Calculated properties

MnGa2Se4 [I-4] by DFT (r2SCAN) (remark: doubtful: it includes the strain energy of another functional's geometry) => ΔE_f -0.78 eV/atom
In5As3Sb2 [No. 160] by PET-OMAD-S (machine-learned potential) => ΔE_f -0.13 eV/atom